Within transition-state theory on optB88-vdW//r2SCAN+rVV10, the reaction Ru(acac)2(CO)2 → C12H13O6Ru* + H* (by C-H scission; Ru(acac)2(CO)2 = bis(acetylacetonato)dicarbonylruthenium) on clean (110) facet of W (supercell area 1.48 nm², p_gas = 10 Pa) (remark: r2SCAN+rVV10 missed its lab check on sticking probabilities; a lower path may exist) is found to have a log10 of the reverse rate constant in s⁻¹ (250 °C) of 4.3 and a log10 of the reaction probability per collision (250 °C) of 0.0. Within transition-state theory on optB88-vdW//r2SCAN+rVV10, the reaction O-H* + GaMe3 → O-GaMe2* + CH4 (GaMe3 = trimethylgallium) on non-crystalline Al2O3 with 7.2 surface OH groups per square nanometer (supercell area 1.11 nm², p_gas = 10 Pa) (remark: r2SCAN+rVV10 missed its lab check on sticking probabilities; one patch of a glass that a learned potential made; the slab has a lower form) is found to have a log10 of the reverse rate constant in s⁻¹ (250 °C) of -4.3 and a log10 of the reaction probability per collision (250 °C) of 0.0. The reaction [C4H10O2Si]H* + HfCp(NMe2)3 → [C4H10O2Si]Hf(C5H5)(NMe2)2* + HNMe2 (HfCp(NMe2)3 = (cyclopentadienyl)tris(dimethylamido)hafnium) at a full inhibitor layer of butyltrihydroxysilane (bound by Si(nBu)(OH)3 + H* → SiC4H11O2* + H2O; 2.8 per nm²), less one molecule per cell, on non-crystalline SiO2 with 4.1 surface OH groups per square nanometer (supercell area 1.45 nm², p_gas = 10 Pa) was studied in transition-state theory on HSE06-D3(BJ)//r2SCAN+rVV10 (remark: not checked against measurements; one patch of a glass that a learned potential made; the slab has a lower form; with estimated vibrations), where its log10 of the reverse rate constant in s⁻¹ (250 °C) equals 7.2 and its log10 of the reaction probability per collision (250 °C) equals 0.0. Within transition-state theory on optB88-vdW//r2SCAN+rVV10, the reaction O-H* + Hf(MeCp)2Me2 → O-Hf(MeCp)2Me* + CH4 (Hf(MeCp)2Me2 = dimethylbis(methylcyclopentadienyl)hafnium) on amorphous HfO2 with 6.7 OH per nm² (1.19 nm² cell, gas at 10 Pa) (remark: r2SCAN+rVV10 missed its lab check on sticking probabilities; a higher saddle may lie on the way; an approximate top, which may be no true saddle; one patch of a glass that a learned potential made) is found to have a log10 of the reverse rate constant in s⁻¹ (250 °C) of -11.5 and a log10 of the reaction probability per collision (250 °C) of -1.8. Within transition-state theory on optB88-vdW//r2SCAN+rVV10, the reaction HfCl4 → HfCl3* + Cl* at a full inhibitor layer of butylamine (bound by BuNH2 → C4H10N* + ½ H2; 6.1 per nm²) on clean (111) facet of Cu (supercell area 1.48 nm², p_gas = 10 Pa) (remark: not checked against measurements; a product has no bond to the surface, and might desorb; an inhibitor lifts off the surface, over an unknown barrier; from a constrained structure, not a true saddle; includes a rearrangement of the surface; the inhibitors move aside, over an unknown barrier; with estimated vibrations) is found to have a log10 of the reverse rate constant in s⁻¹ (250 °C) of 0.6. The reaction O-H* + RuO4 → O-RuO3(OH)* on hydroxylated wz-ZnO(0001) slab with a bridging OH surface density of 5.6 nm⁻² (supercell area 1.08 nm², p_gas = 10 Pa) was studied in transition-state theory on r2SCAN+rVV10 (remark: this method missed its lab check on sticking probabilities; a higher saddle may lie on the way; other bonds change too; the path was followed in a higher electronic state; the polar slab has an unscreened field), where its log10 of the reverse rate constant in s⁻¹ (250 °C) equals 11.0. Within transition-state theory on r2SCAN+rVV10, the reaction O-H* + MoOCl4 → O-MoOCl3* + HCl on Cu2O(100) with 5.6×10¹⁴ cm⁻² bridging OH (copper native oxide model) (supercell area 1.43 nm², p_gas = 10 Pa) (remark: this method missed its lab check on sticking probabilities; a spin crossing wasn't calculated; with estimated vibrations) is found to have a log10 of the reverse rate constant in s⁻¹ (250 °C) of 11.8 and a log10 of the reaction probability per collision (250 °C) of 0.0. The reaction HfCp(NMe2)3 → C11H22HfN3* + H* (by C-H scission; HfCp(NMe2)3 = (cyclopentadienyl)tris(dimethylamido)hafnium) at a full inhibitor layer of CF3COOH (bound by CF3COOH → C2O2F3* + ½ H2; 6.3 per nm²), less one molecule per cell, on clean (0001) facet of Ru (supercell area 1.57 nm², p_gas = 10 Pa) was studied in transition-state theory on optB88-vdW//r2SCAN+rVV10 (remark: not checked against measurements; a product has no bond to the surface, and might desorb; with estimated vibrations), where its log10 of the reverse rate constant in s⁻¹ (250 °C) equals -5.6.